DFT results

a-In-Zn-O (cation ratio In:Zn = 1:5), Zn atom (bonded to 4 O; 2.52 Å from the defect) at interstitial H (charge +1; as a hydroxyl; nearest metals Zn at 2.2 Å, Zn at 2.3 Å, Zn at 2.4 Å, Zn at 2.5 Å and Zn at 2.6 Å)
functional: DFT (r2SCAN)
remark: not checked against measurements; a learned potential made the glass; without the cell's charged background, about 0.2 eV higher per unit of positive charge; with the core hole its sign may differ
ΔE_B(Zn 1s, initial state) with respect to the pristine-film Zn average: 0.18 eV
initial-state Zn 1s core-level binding energy shift relative to the same atom in the defect-free structure: 0.04 eV

a-Ga-Zn-O (cation ratio Ga:Zn = 1:2), Zn atom (bonded to 4 O; 2.54 Å from the defect) at interstitial H (charge -1; as a hydroxyl; nearest metals Zn at 2.4 Å, Zn at 2.5 Å, Ga at 2.6 Å, Zn at 2.7 Å and Ga at 3.2 Å)
functional: DFT (r2SCAN)
remark: not checked against measurements; a learned potential made the glass; the structure isn't a minimum in HSE06; metals trap two of the electrons, and in HSE06 such forms are almost never as stable as charge +1; includes a lasting rearrangement of the glass; without the cell's charged background, about 0.2 eV higher per unit of positive charge; with the core hole its sign may differ
ΔE_B(Zn 1s, initial state) with respect to the pristine-film Zn average: -0.10 eV
initial-state Zn 1s core-level binding energy shift relative to the same atom in the defect-free structure: 0.73 eV

a-In-Zn-O (cation ratio In:Zn = 1:3), Zn atom (with a share of the trapped electrons; neighbours O at 1.88, 1.91 and 1.94 Å; nearest metal Zn at 2.80 Å; 2.42 Å from the defect) at an O vacancy (charge 0; the missing O was bonded to 2 In and 2 Zn; nearest metals Zn at 1.8 Å, In at 2.2 Å, In at 2.2 Å, Zn at 2.4 Å and Zn at 3.1 Å)
functional: DFT (r2SCAN)
remark: not checked against measurements; a learned potential made the glass; it may ionize in a larger cell; with the core hole its sign may differ
ΔE_B(Zn 1s, initial state) with respect to the pristine-film Zn average: 0.93 eV
initial-state Zn 1s core-level binding energy shift relative to the same atom in the defect-free structure: 0.68 eV

a-In-Zn-O (cation ratio In:Zn = 1:1), Zn atom (bonded to 4 O; 2.74 Å from the defect) at interstitial H (charge -1; as a hydroxyl; nearest metals Zn at 2.3 Å, In at 2.5 Å, Zn at 2.5 Å, Zn at 2.7 Å and In at 3.0 Å)
functional: DFT (r2SCAN)
remark: not checked against measurements; a learned potential made the glass; it may ionize in a larger cell; metals trap two of the electrons, and in HSE06 such forms are almost never as stable as charge +1; includes a lasting rearrangement of the glass; without the cell's charged background, about 0.2 eV higher per unit of positive charge; with the core hole its sign may differ
ΔE_B(Zn 1s, initial state) with respect to the pristine-film Zn average: 0.18 eV
initial-state Zn 1s core-level binding energy shift relative to the same atom in the defect-free structure: 0.03 eV

a-Ga-Zn-O (cation ratio Ga:Zn = 1:5), Zn atom (bonded to 4 O; 3.34 Å from the defect) at an O vacancy holding two H (charge 0; as two H on metals; the missing O was bonded to 1 Ga and 3 Zn; nearest metals Ga at 1.8 Å, Zn at 2.0 Å, Zn at 2.7 Å, Zn at 2.8 Å and Zn at 3.1 Å)
functional: DFT (r2SCAN)
remark: not checked against measurements; a learned potential made the glass; with the core hole its sign may differ
ΔE_B(Zn 1s, initial state) with respect to the pristine-film Zn average: 0.03 eV
initial-state Zn 1s core-level binding energy shift relative to the same atom in the defect-free structure: 0.07 eV